DFT results

crystal, symmetry, functional, polycrystalline longitudinal sound velocity [km s⁻¹], S-wave velocity of the polycrystalline material [km s⁻¹], θ_D from elastic constants [K]
Al₂InB₂As₅, Cm, PET-MAD-S 1.6 (machine-learned potential), 5.675, 3.374, 411.4
B₄As₃P, P4̄3m, PET-OMat-S (machine-learned potential), 8.077, 5.222, 718.2